Computed values

Crystal; Case; Theory; Remark; ⁷¹Ga quadrupolar coupling constant C_Q [MHz]
a-InGaZnO4 model prepared by cooling at 3 K/ps; "Ga atom (bonded to 4 O; 3.25 Å from the defect) at an O vacancy (charge +2; the missing O was bonded to 1 In, 1 Ga and 2 Zn; nearest metals Zn at 1.8 Å, Zn at 1.8 Å, Ga at 2.7 Å, In at 3.0 Å and Zn at 3.0 Å)"; HSE06 on r2SCAN geometries; "such values missed their lab check; a learned potential made the glass; includes a lasting rearrangement of the glass; the sign means little, as η is near 1"; 6.1